Simulation summary

formula  case  method  remark  ΔE vs. Pca2_1 [meV per formula unit]
antipolar Pbca phase of HfO2 with La substituted on 12.5% of the cation sites and 3.12% of the O sites vacant for charge compensation  no applied stress, one SQS realization with cell contents Hf28La4O62  HSE06 on r2SCAN+rVV10 geometries  not checked against measurements  2.7
vacancy-compensated N-doped tetragonal Hf0.5Zr0.5O2 (P42/nmc), with N on 3.12% of anion sites and vacancies on 1.56% of O sites  no applied stress, one SQS realization with cell contents Hf16Zr16O61N2  r2SCAN+rVV10  this method missed its lab check  29.1
tetragonal (P42/nmc) ZrO2 with uncompensated O vacancies on 4.69% of the O sites  relaxed lattice, Zr32O61 simulation cell  DFT (LDA)  the same calculation in r2SCAN+rVV10 missed its lab check  -1.7
monoclinic (P21/c) HfO2 with Bi on 6.25% of the cation sites and compensating vacancies on 1.56% of the O sites  stress-free, one quasi-random Hf30Bi2O63 cell  HSE06 on r2SCAN+rVV10 geometries  not checked against measurements  -47.6
Ge-doped antipolar orthorhombic Pbca Hf0.5Zr0.5O2 with 9.38% of the cation sites occupied by Ge  no applied stress, one SQS realization with cell contents Zr15Hf14Ge3O64  DFT (LDA)  not checked against measurements  27.5
m-phase Hf0.5Zr0.5O2 (P21/c) with a cerium content of 12.5% of all cations  no applied stress, one SQS realization with cell contents Hf14Zr14Ce4O64  DFT-PBEsol  not checked against measurements  -29.5
tetragonal (P42/nmc) Hf0.25Zr0.75O2 with uncompensated O vacancies on 4.69% of the O sites  no applied stress, one SQS realization with cell contents Zr24Hf8O61  HSE06 on r2SCAN+rVV10 geometries  the same calculation in r2SCAN+rVV10 missed its lab check  30.1
(Al, Ta) co-doped monoclinic HfO2 (P21/c) with 12.5% Al and 12.5% Ta on the cation sites  no applied stress, one SQS realization with cell contents Hf24Al4Ta4O64  r2SCAN+rVV10  not checked against measurements  -56.0
Al-doped t-ZrO2 (P42/nmc) with 6.25% cation substitution, 1.56% charge-compensating and 1.56% uncompensated O vacancies per O site  no applied stress, one SQS realization with cell contents Zr30Al2O62  DFT-r2SCAN  the same calculation in r2SCAN+rVV10 missed its lab check  11.7
m-phase HfO2 (P21/c), uncompensated V_O site fraction 4.69%  relaxed lattice, Hf32O61 simulation cell  HSE06 on r2SCAN+rVV10 geometries  not checked against measurements  -56.9
silicon-substituted ZrO2 in the antipolar Pbca structure with a dopant cation fraction of 6.25% and plane-by-plane filling of contiguous cation planes normal to the polar cell's b axis  relaxed lattice, Zr30Si2O64 simulation cell  DFT-PBEsol  not checked against measurements  9.1
tetragonal (P42/nmc) HfO2 with Be on 3.12% of the cation sites and compensating vacancies on 1.56% of the O sites  stress-free, one quasi-random Hf31BeO63 cell  DFT-r2SCAN  the same calculation in r2SCAN+rVV10 missed its lab check; the tetragonal cell is distorted, and is tetragonal only on average  35.1
6.25 cat.% Sr-doped ZrO2 in the m-phase (P21/c) with 3.12% of its O sites vacant for charge balance and the dopants progressively filling adjoining cation layers perpendicular to the b direction of the ferroelectric cell  relaxed lattice, Zr30Sr2O62 simulation cell  DFT-PBEsol  not checked against measurements  -25.5
ZrO2 with the monoclinic P21/c structure, Zn acceptors on 6.25% of the cation sublattice, O-site vacancies (3.12%) providing charge compensation  no applied stress, one SQS realization with cell contents Zr30Zn2O62  HSE06 on r2SCAN+rVV10 geometries  not checked against measurements  -63.8
monoclinic (P21/c) HfO2 with Y on 6.25% of the cation sites, compensating vacancies on 1.56% of the O sites and uncompensated vacancies on 1.56% of the O sites  stress-free, one quasi-random Hf30Y2O62 cell  r2SCAN+rVV10  not checked against measurements  -28.0
(La,Ti):Hf0.5Zr0.5O2, tetragonal P42/nmc, 12.5% La plus 6.25% Ti cation-site substitution with compensating vacancies on 3.12% of O sites  no applied stress, one SQS realization with cell contents Hf13Zr13La4Ti2O62  r2SCAN+rVV10  this method missed its lab check; the tetragonal cell is distorted, and is tetragonal only on average  -30.2
antipolar Pbca phase of ZrO2 with Zn substituted on 3.12% of the cation sites and 1.56% of the O sites vacant for charge compensation  no applied stress, one SQS realization with cell contents Zr31ZnO63  DFT (LDA)  not checked against measurements  -8.5
monoclinic (P21/c) HfO2 with Sc on 6.25% of the cation sites, compensating vacancies on 1.56% of the O sites and uncompensated vacancies on 3.12% of the O sites  stress-free, one quasi-random Hf30Sc2O61 cell  DFT-PBEsol  not checked against measurements  -47.6
non-polar orthorhombic (Pbcn) HfO2 with Pb on 9.38% of the cation sites and compensating vacancies on 4.69% of the O sites  stress-free, one quasi-random Hf29Pb3O61 cell  HSE06 on r2SCAN+rVV10 geometries  not checked against measurements  21.6
vacancy-compensated antipolar Pbca-ZrO2 (6.25 cation% Gd, 3.12 cation% Ce, 1.56% of O sites vacant)  no applied stress, one SQS realization with cell contents Zr29Gd2CeO63  DFT-PBEsol  not checked against measurements  -4.0
tetragonal (P42/nmc) ZrO2 with Y on 12.5% of the cation sites and compensating vacancies on 3.12% of the O sites, with the dopants filling adjacent cation planes in turn, normal to the polar phase's a axis  relaxed lattice, Zr28Y4O62 simulation cell  DFT-PBEsol  the same calculation in r2SCAN+rVV10 missed its lab check; the polar phase is strongly distorted  -37.5
m-phase HfO2 (P21/c) with a tin content of 3.12% of all cations  no applied stress, one SQS realization with cell contents Hf31SnO64  HSE06 on r2SCAN+rVV10 geometries  not checked against measurements  -67.3
m-ZrO2 (space group P21/c) with substitutional Y at 6.25% and Ti at 3.12% of cation sites plus charge-compensating vacancies at 1.56% of O sites  no applied stress, one SQS realization with cell contents Zr29Y2TiO63  HSE06 on r2SCAN+rVV10 geometries  not checked against measurements  -60.4
Ge-substituted ZrO2 with the tetragonal P42/nmc structure and an Ge cation fraction of 3.12%  no applied stress, one SQS realization with cell contents Zr31GeO64  DFT (LDA)  the same calculation in r2SCAN+rVV10 missed its lab check  -17.9
tetragonal (P42/nmc) Hf0.5Zr0.5O2 doped with W on 12.5% of the cation sites and charge-compensating vacancies on 6.25% of the cation sites  no applied stress, one SQS realization with cell contents Zr14Hf12W4O64  HSE06 on r2SCAN+rVV10 geometries  the same calculation in r2SCAN+rVV10 missed its lab check; the polar phase is strongly distorted; the tetragonal cell is distorted, and is tetragonal only on average  12.4
m-phase Hf0.5Zr0.5O2 (P21/c) with a tin content of 6.25% of all cations  no applied stress, one SQS realization with cell contents Hf15Zr15Sn2O64  HSE06 on r2SCAN+rVV10 geometries  not checked against measurements  -61.2
m-ZrO2 (space group P21/c) with substitutional La at 6.25% and Ti at 3.12% of cation sites plus charge-compensating vacancies at 1.56% of O sites  no applied stress, one SQS realization with cell contents Zr29La2TiO63  DFT (LDA)  not checked against measurements  -17.3
Fe-doped orthorhombic Pbcn HfO2 with 12.5% of cation sites doped and charge-compensating O vacancies on 3.12% of O sites  no applied stress, one SQS realization with cell contents Hf28Fe4O62  r2SCAN+rVV10  not checked against measurements  53.7
(Y,Ti):Hf0.5Zr0.5O2, tetragonal P42/nmc, 12.5% Y plus 6.25% Ti cation-site substitution with compensating vacancies on 3.12% of O sites  no applied stress, one SQS realization with cell contents Hf13Zr13Y4Ti2O62  DFT (LDA)  the same calculation in r2SCAN+rVV10 missed its lab check; the tetragonal cell is distorted, and is tetragonal only on average  -28.9
antipolar Pbca phase of ZrO2 with Sb substituted on 6.25% of the cation sites and 1.56% of the O sites vacant for charge compensation  no applied stress, one SQS realization with cell contents Zr30Sb2O63  DFT-r2SCAN  not checked against measurements  1.5
ZrO2 with the monoclinic P21/c structure, Co acceptors on 3.12% of the cation sublattice, O-site vacancies (1.56%) providing charge compensation  no applied stress, one SQS realization with cell contents Zr31CoO63  HSE06 on r2SCAN+rVV10 geometries  not checked against measurements  -63.9
vacancy-compensated antipolar Pbca-ZrO2 (3.12 cation% Ga, 3.12 cation% Sc, 1.56% of O sites vacant)  no applied stress, one SQS realization with cell contents Zr30GaScO63  HSE06 on r2SCAN+rVV10 geometries  not checked against measurements  -1.0